{"formula": "Mg4Sn3SiN8", "sg": "P3m1, no. 156", "xc": "HSE06 hybrid DFT", "calculated E_g [eV]": 0.87}
{"formula": "nickeline (NiAs)", "sg": "P63/mmc, no. 194", "xc": "revPBE", "formation energy from the elements [eV/atom]": -0.24, "measured": "formation enthalpy -72 kJ/mol (hexagonal, 298 K)"}
{"formula": "Li2Y", "sg": "Fd-3m, no. 227", "xc": "WC", "density of states within about 0.2 eV of the Fermi energy [states/eV per atom]": 0.858}
{"formula": "GdPt3", "sg": "Pm-3m, no. 221", "xc": "MACE-MPA-0 (machine-learned potential)", "polycrystalline P-wave velocity [km s⁻¹]": 3.982, "polycrystalline transverse sound velocity [km s⁻¹]": 2.004, "Debye characteristic temperature from elastic data [K]": 255.3}